DFT results

## gas-phase oxidative addition Ir(hfac)(CO) + HCl → IrH(hfac)Cl(CO), hfac = 1,1,1,5,5,5-hexafluoropentane-2,4-dionate, hfac: hexafluoroacetylacetonate
ωB97X-D3(BJ) results
Hirshfeld partial charge on the Ir atom of the first reactant: 0.16 e
Cl–H bond length (reacting bond, second reactant): 1.28 Å
Cl-H Mayer BO (reacting bond, reactant 2): 0.99
Hirshfeld charge on Cl in the second reactant: -0.13 e

## gas-phase oxidative addition IrCp + CH3OH → IrH(CH3O)Cp
ωB97X-D3(BJ) results
Hirshfeld partial charge on the Ir atom of the first reactant: 0.05 e
O–H bond length (reacting bond, second reactant): 0.96 Å
O-H Mayer BO (reacting bond, reactant 2): 0.98
Hirshfeld charge on O in the second reactant: -0.26 e